{"compound": "MgZrN2", "space_group": "I41/amd", "system": "(101) surface, 4.0 Å film", "method": "HSE", "remark": "doubtful", "EA [eV]": 2.0}
{"compound": "MgZnSeTe", "space_group": "R3m", "system": "Sb substituting for Se, 1 in 7", "method": "r²SCAN", "net spin magnetization integrated over the cell [μB]": 1, "maximum site-projected spin moment [μB]": 0.293}
{"compound": "hexagonal PtPd₃", "space_group": "P6̄m2, #187", "method": "r²SCAN", "D(E) averaged from about 0.4 eV below to about 0.4 eV above E_F [states/eV per atom]": 1.663}
{"compound": "monoclinic ZnSbTe₂Cl", "space_group": "C2/m, #12", "method": "GGA-PBEsol", "volume [Å3/atom]": 27}
{"compound": "ScInN2", "space_group": "C2/c", "system": "neutral N vacancy (next to 4 In and 2 Sc), 32-atom cell", "method": "GGA-PBEsol", "calculated maximum gap around the Fermi energy [eV]": 0.431, "calculated E_LUMO − E_HOMO [eV]": 0.000}
{"compound": "rhombohedral AgCu₃", "space_group": "R3̄m, #166", "system": "(112̄0) surface plane, t_film = 4.0 Å", "method": "r²SCAN", "work function Φ [eV]": 4.3}
{"compound": "triclinic KC₂N₅H₄O₆", "space_group": "P1, #1", "method": "rVV10", "remark": "doubtful", "effective mass of electrons [m0]": 3.70}
{"compound": "tetragonal Ni₂AuCu", "space_group": "I4̄m2, #119", "system": "neutral missing gold atom (v_Au), cell size N_atoms = 32", "method": "PBEsol+DMFT", "max. long-lived d moment (PM state) [μB]": 0.415, "max. instantaneous d moment [μB]": 1.018}
{"compound": "B8 AlP", "method": "HSE", "D(E) averaged from about 0.4 eV below to about 0.4 eV above E_F [states/eV per atom]": 0.104}
{"compound": "Hf3Zr2S6Te4", "space_group": "Cm", "system": "sheet, 2 layers", "method": "rVV10", "D(E) averaged from about 0.2 eV below to about 0.2 eV above E_F [states/eV per atom]": 0.158}
{"compound": "AlB2PAs2", "space_group": "Imm2", "system": "S substituting for As, 1 in 18", "method": "MACE-MPA-0 (machine-learned potential)", "substitutional energy [eV]": -0.4}
{"compound": "tetragonal YZrBi", "space_group": "I4/mmm, #139", "system": "(100) surface plane, t_film = 8.5 Å", "method": "r²SCAN", "work function Φ [eV]": 3.7}
{"compound": "orthorhombic BaMgAuGe₂", "space_group": "F222, #22", "method": "r²SCAN", "calculated VBM–CBM gap [eV]": 0.0}
{"compound": "MnPtCu2", "space_group": "I4/mmm", "method": "r2SCAN+rVV10", "calculated VBM–CBM gap [eV]": 0.0}
{"compound": "CsMgP", "space_group": "P4/nmm", "method": "GGA-PBEsol", "volume [Å3/atom]": 28}
{"compound": "monoclinic Mg₂AgInS₄", "space_group": "Cm, #8", "system": "(010) surface plane, t_film = 4.1 Å", "method": "HSEsol", "calculated smallest direct gap [eV]": 3.134}
{"compound": "trigonal SrYZn₂Ga₂", "space_group": "P3̄m1, #164", "method": "r2SCAN+SOC", "D(E) averaged from about 0.2 eV below to about 0.2 eV above E_F [states/eV per atom]": 0.356}
{"compound": "orthorhombic YAsS", "space_group": "Pnma, #62", "system": "(010) surface plane, t_film = 9.4 Å", "method": "PET-MAD-S 1.6 (machine-learned potential)", "surface energy γ [J m⁻²]": 1.3}
{"compound": "monoclinic Rb₂SrSn₂Se₄", "space_group": "C2/m, #12", "system": "(100) surface plane, t_film = 7.9 Å", "method": "r²SCAN", "surface energy γ [J m⁻²]": 0.2}
{"compound": "cubic Ti₃Sn", "space_group": "Pm3̄m, #221", "system": "platinum substituting for tin (Pt_Sn), 25% Pt doping", "method": "r²SCAN", "a-axis length [angstrom]": 4.112, "average bond length at the dopant site (12 nearest neighbors) [angstrom]": 2.875, "per-atom volume change ΔV/V_0 [%]": -3.062}
{"compound": "C54 RuAl₂", "system": "(100) surface plane, t_film = 3.5 Å", "method": "SCAN", "remark": "doubtful: it includes the strain energy of another functional's geometry", "surface energy γ [J m⁻²]": 2.4}
{"compound": "tetragonal YFe₄Sn₆", "space_group": "I4̄2m, #121", "system": "(001) surface plane, t_film = 9.4 Å", "method": "HSE", "D(E) averaged from about 0.2 eV below to about 0.2 eV above E_F [states/eV per atom]": 0.318, "spin polarization near the Fermi level [%]": 1.64, "maximum site-projected spin moment [μB]": 3.053}
{"compound": "monoclinic Sc₂VC₂", "space_group": "C2/c, #15", "system": "(110) surface plane, t_film = 9.1 Å", "method": "OFR2", "D(E) averaged from about 0.2 eV below to about 0.2 eV above E_F [states/eV per atom]": 0.739}
{"compound": "orthorhombic YPdGe₂", "space_group": "Cmcm, #63", "system": "(001) surface plane, t_film = 8.5 Å", "method": "mBEEF", "work function Φ [eV]": 4.1}
{"compound": "tetragonal Mg₃Pd₁₂Ag", "space_group": "P4/mmm, #123", "system": "neutral missing magnesium atom (v_Mg) (site 1 of 2), cell size N_atoms = 32", "method": "HSE", "D(E) averaged from about 0.4 eV below to about 0.4 eV above E_F [states/eV per atom]": 0.678}
{"compound": "rhombohedral Ag₃Cu", "space_group": "R3̄m, #166", "method": "PET-OMat-S (machine-learned potential)", "B_0 [GPa]": 95}
{"compound": "tetragonal TaRuO₄", "space_group": "I4₁md, #109", "system": "(110) surface plane, t_film = 4.8 Å", "method": "PBEsol+DMFT", "calculated VBM–CBM gap [eV]": 0.0}
{"compound": "monoclinic AlInBi₄Se₈", "space_group": "P2/m, #10", "method": "HSE", "remark": "doubtful: it includes the strain energy of another functional's geometry", "mixing energy relative to InBi₂Se₄ and AlBi₂Se₄ in the Pbam structure [meV/atom]": 11.48}
{"compound": "tetragonal Ni₅Cu₄", "space_group": "I4/mmm, #139", "method": "HSE12s", "calculated VBM–CBM gap [eV]": 0.0}
{"compound": "orthorhombic CaBi₂O₄", "space_group": "Fdd2, #43", "system": "(110) surface plane, t_film = 8.2 Å", "method": "HSE12s", "calculated smallest direct gap [eV]": 2.637}
{"compound": "monoclinic IrCu₂O₅", "space_group": "C2/c, #15", "method": "HSE", "D(E) averaged from about 0.4 eV below to about 0.4 eV above E_F [states/eV per atom]": 0.375}
{"compound": "MnFe₂Ge", "system": "(110) film, approx. thickness 8 Å, Co instead of the outermost Fe", "method": "GGA-PBEsol", "D(E) averaged from about 0.2 eV below to about 0.2 eV above E_F [states/eV per atom]": 0.946, "spin polarization near the Fermi level [%]": -26.93, "maximum site-projected spin moment [μB]": 3.144}